Simulation summary

formula & system & theory & remark & H_rel (298 K, separated reactants as zero) [kJ mol⁻¹] \\
\hline
the product complex of the gas-phase abstraction Ru(CH2CHCH2)2(cod) + OH → Ru(cyclo[CH2CH2CHCHCH2CHCHCH])(CH2CHCH2)2 + H2O & doublet; cod: 1,5-cyclooctadiene & r2SCAN-D4//ωB97X-D3(BJ) & not checked against measurements & -134.7 \\
post-reaction complex of the ligand exchange Hf(CH3O)4 + Zn(C2H5)2 → Hf(C2H5)(CH3O)3 + Zn(C2H5)(CH3O) in the gas phase & singlet & PBE0-D3(BJ)//ωB97X-D3(BJ) & not checked against measurements & -49.8 \\
pre-reaction complex of the gas-phase protolysis BBr(OH)2 + H2O → B(OH)3 + HBr & singlet & ωB97M-V//ωB97X-D3(BJ) & not checked against measurements & -30.1 \\
the reactant complex of the gas-phase protolysis Hf(N(CH3)2)3Cp + CH3OH → Hf(N(CH3)2)3(CH3O) + CpH & singlet & r2SCAN-D4//ωB97X-D3(BJ) & not checked against measurements & -29.2 \\
gas-phase complex formed between NbI5 and CH3CH(CH3)OH before protolysis releases HI and leaves Nb(CH3CH(CH3)O)I4 & singlet & r2SCAN-D4//ωB97X-D3(BJ) & not checked against measurements & -68.5 \\
Sn(N(CH3)2)4·CH3OH reactant complex preceding gas-phase protolysis to Sn(N(CH3)2)3(CH3O) + HN(CH3)2 & singlet & PW6B95-D3(BJ)//ωB97X-D3(BJ) & not checked against measurements & -27.3 \\
reactant complex of the gas-phase insertion Ti(N(CH3)2)2Cl2 + SiCl2 → Ti(N(CH3)2)2(SiCl3)Cl & singlet & PBE0-D3(BJ)//ωB97X-D3(BJ) & not checked against measurements & -46.8 \\
reactant complex for oxidative addition of HBr to Ir(acac)(CO) in the gas phase, giving IrH(acac)Br(CO) & singlet; acac: acetylacetonate & ωB97M-V//ωB97X-D3(BJ) & not checked against measurements & -104.9 \\
precursor complex in the gas-phase ligand metathesis of ScHBr2 with BH3 giving ScH2Br and BH2Br & singlet & ωB97M-V//ωB97X-D3(BJ) & not checked against measurements & -231.7 \\
the reactant complex of the gas-phase oxidative addition Ru(CO)3 + H2S → RuH(SH)(CO)3 & singlet & PW6B95-D3(BJ)//ωB97X-D3(BJ) & not checked against measurements & -111.2 \\
the reactant complex of the gas-phase oxidative addition IrH(PF3)3 + NH3 → IrH2(NH2)(PF3)3 & singlet & r2SCAN-D4//ωB97X-D3(BJ) & not checked against measurements; strong spin-orbit coupling is left out & -103.3 \\
the reactant complex of the gas-phase abstraction Rh(MeCp)(chd) + O → Rh(cyclo[CH2CHCHCHCHCH])(MeCp) + OH & triplet; chd: 1,3-cyclohexadiene & ωB97M-V//ωB97X-D3(BJ) & not checked against measurements & -170.3 \\
product complex of RhF6 + HN(CH3)2 → Rh(N(CH3)2)F5 + HF (gas-phase protolysis) & quartet & r2SCAN-D4//ωB97X-D3(BJ) & not checked against measurements & -233.7 \\
the reactant complex of the gas-phase protolysis Hf(NH2)2F2 + NH3 → Hf(NH2)3F + HF & singlet & r2SCAN-D4//ωB97X-D3(BJ) & not checked against measurements & -77.1 \\
product complex of the gas-phase silylation Pt(acac)2 + SiHCl3 → Pt(SiCl3)(acac) + Hacac & singlet; Hacac: acetylacetone (enol), acac: acetylacetonate & PW6B95-D3(BJ)//ωB97X-D3(BJ) & not checked against measurements & -82.7 \\
an intermediate of the gas-phase ligand exchange Rh(MeCp)(chd) + AlCl3 → Rh(chd)Cl + Al(MeCp)Cl2 & singlet, with both the old and the new bonds; chd: 1,3-cyclohexadiene & PBE0-D3(BJ)//ωB97X-D3(BJ) & not checked against measurements & -45.4 \\